Simulation summary

| compound | symmetry | case | functional | remark | result |
|---|---|---|---|---|---|
| BiAlO3 | I4/mcm | - | r2SCAN | doubtful: it includes the strain energy of another functional's geometry | formation energy from the elements -2.28 eV/atom |
| monoclinic Y$_3$Sc$_2$AlN$_6$ | P2/m | - | PBEsol | - | formation energy from the elements -1.67 eV/atom |
| orthorhombic WCr$_2$B$_3$ | Amm2 | -2% equibiaxial strain in (001) | PET-OMat-S (machine-learned potential) | - | mean atomic volume 8.9 Å3/atom |
| Al$_2$SeS | - | two-dimensional crystal, at the lattice parameters of Ga$_2$SeS | PBEsol | - | mean nearest-neighbour distance 2.394 Å; vertical distance between the top and bottom atoms 4.803 Å; average Al-site bond length (4 nearest neighbors) 2.441 Å |
| monoclinic In$_2$GaN$_3$ | Cm | - | PBEsol | - | mean atomic volume 14.0 Å3/atom |
| tetragonal HfTaNb$_2$N$_4$ | P4/mmm | - | SCAN | doubtful: it includes the strain energy of another functional's geometry | formation energy from the elements -1.21 eV/atom |
| trigonal SnSiC$_2$ | P3m1 | P3m1-ordered, unlike-pair fraction 38% | HSE06@PBE | - | calculated VBM–CBM gap 1.98 eV |
| tetragonal Ca$_2$MgMn$_2$O$_7$ | I4/mmm | - | PBE+U | - | total magnetic moment per atom 0.00 μ_B/atom |
| CrMoN2 | Pmm2 | -1.5% biaxial strain in the (001) plane, other dimensions held | PBEsol | - | density of states within about 0.2 eV of the Fermi energy 0.578 states/eV per atom; mean carrier speed at the Fermi energy 3.745 10⁵ m/s; strain-induced change in total energy 13.05 meV atom⁻¹; average in-plane stress (tensile positive) -15.57 GPa |
| PdNi | P-6m2 | -1.5% biaxial strain in the (10-10) plane | PBE | - | c 4.166 Å; crystallographic density D$_x$ 10.36 g/cm^3; mean nearest-neighbour distance 2.598 Å; d$_{min}$(Ni–first shell) 2.598 Å; longest Ni bond length in the first coordination shell 2.732 Å; lattice strain Δd/d$_0$ of the (10$\bar{1}$0) planes 1.766 % |
| monoclinic GeSnO$_2$ | P2$_1$/m | P = 9 GPa | PBE+D3(BJ) | - | density of states within about 0.2 eV of the Fermi energy 0.065 states/eV per atom |
| tetragonal HgBrI | P$\bar{4}$m2 | - | RPBE+D3 | - | CBM effective mass 0.21 mₑ |
| orthorhombic CdHgPBr | Pmm2 | uniaxial strain ε = +1% along [010] | PBEsol | - | a 4.435 Å; unit-cell parameter b 4.499 Å; c 5.863 Å; crystallographic density D$_x$ 6.016 g/cm^3; mean nearest-neighbour distance 2.539 Å; d$_{min}$(Br–first shell) 2.789 Å |
| rhombohedral Na$_3$LiCl$_3$I | R3m | -1% equibiaxial strain in (0001) | PBEsol | - | mean atomic volume 22.8 Å3/atom |
| trigonal CdH$_2$O$_2$ | P$\bar{3}$m1 | uniaxial strain ε = +1.5% along [11$\bar{2}$0] | LDA | - | strain-induced change in total energy 0.573 meV atom⁻¹; uniaxial tensile stress (negative in compression) 1.312 GPa |
| orthorhombic PbSnCl$_6$ | Pmma | - | rVV10 | - | mean atomic volume 29.0 Å3/atom |